- ScNi (Pm-3m), (110) surface, 4.4 Å film: PBEsol+DMFT largest persistent d-electron local moment in the paramagnet 0.010 μ_B, largest instantaneous d-shell magnetic moment 1.003 μ_B, quasiparticle mass enhancement factor m*/m_b 1.072
- CoIn6 (P4/mmm, no. 123), neutral In vacancy (site 2 of 3), periodic cell with 28 atoms: r2SCAN average outward displacement of the defect's nearest neighbors -0.119 Å, largest atomic shift in the host crystal 0.287 Å
- magnesium carbodiimide (MgCN2) (R-3m, no. 166), (11-20) facet, 6.5 Å thick layer: BLYP ionization potential (IP) 5.40 eV
- Hf3Cu4Si4 (C2/m, no. 12), neutral Si vacancy (9-fold site), vs. pure elements, 33 atoms/cell: HSE06 (remark: doubtful: it includes the strain energy of another functional's geometry) E_form 2.49 eV
- BaIr4In6 (I-42m, no. 121): optB88-vdW (remark: doubtful: it includes the strain energy of another functional's geometry) heat of formation -0.18 eV atom⁻¹
- In2AlPAs2 (P-3m1), (10-10) surface, 6.7 Å film: r2SCAN workfunction 4.26 eV
- α-osmium tetraphosphide: HSE06 minimum distance between any two atoms 2.167 Å
- Y5Ag (P4/mmm, no. 123), (1 0 1) facet, 13.6 Å thick layer: HSE06 (remark: doubtful: it includes the strain energy of another functional's geometry) surface formation energy 1.10 J/m²
- TiNbPdZn (P4mm, no. 99): r2SCAN+D3(BJ) average volume per atom 15.5 Å3/atom
- tin monoarsenide (SnAs), (10-10)-oriented film, approximately 10 Å thick: HSE06 computed energy gap 0.00 eV
- MgPbSe2 (C2/m, no. 12), (1 0 0) facet, 16.2 Å thick layer: HSE12 E_vac − E_CBM 3.14 eV
- HfZr3N2 (Cmmm, no. 65), neutral N vacancy (site 1 of 3), periodic cell with 24 atoms: PBEsol average DOS within approximately ±0.4 eV of the Fermi level 0.620 states/eV per atom
- SrCaNb2O6 (I-42m, no. 121), (1 0 0) facet, 11.2 Å thick layer: MACE-MPA-0 (machine-learned potential) surface formation energy 0.93 J/m²
- YIrZn (P31m), Cd substituting for Zn, 1 in 9: HSE06 average DOS within approximately ±0.4 eV of the Fermi level 0.379 states/eV per atom
- RuPt2CuAl2 (P-4m2, no. 115), neutral Cu vacancy, periodic cell with 24 atoms: r2SCAN average outward displacement of the defect's nearest neighbors -0.022 Å, largest atomic shift in the host crystal 0.111 Å
- VSnSe4 (P2/m, no. 10): rev-vdW-DF2 magnetic moment 0.11 μB/atom
- Cd2OSe (Cmc2_1, no. 36), (1 1 0) facet, 10.8 Å thick layer: LDA (remark: doubtful: it includes the strain energy of another functional's geometry) surface formation energy 0.65 J/m²
- Pb2Cd6Se4Te3S (Fmm2, no. 42): PBEsol average volume per atom 32.3 Å3/atom
- CaAgAuSiS4 (C2, no. 5): r2SCAN0 absorption edge at α = 10 μm⁻¹ 4.389 eV, reflectivity R(λ = 589 nm) 16.45 %, RI at 589 nm 2.364, extinction coefficient k at 589 nm 0.000, RI at 193 nm 2.754, extinction coefficient k at 193 nm 1.592
- HfNi2Si2 (I4/mmm, no. 139), (1 0 0) facet, 5.6 Å thick layer: r2SCAN workfunction 4.65 eV
- GaAl3As4 (R3m, no. 160), neutral Ga vacancy (site 2 of 2), vs. pure elements, 48 atoms/cell: PBEsol E_form 3.42 eV
- Ir2Rh (P4/mmm, no. 123), (1 1 0) facet, 7.6 Å thick layer: r2SCAN+SOC workfunction 5.43 eV
- PtPd9Bi2 (P4/mmm), neutral Pd vacancy (site 3 of 4), 24-atom cell: r2SCAN average outward displacement of the defect's nearest neighbors -0.027 Å, largest atomic shift in the host crystal 0.056 Å
- Ag7Cu (Cmmm, no. 65), neutral Cu vacancy, periodic cell with 32 atoms: r2SCAN average outward displacement of the defect's nearest neighbors -0.008 Å, largest atomic shift in the host crystal 0.099 Å